We ran DFT (LDA) on CdCN2 in R-3m and found that its average electron effective mass is 0.68 m₀.
When PdLi2O2 in Immm (ε_[010] = -0.75%, uniaxial) is calculated with DFT-PBEsol, the average electron effective mass is 0.83 m₀.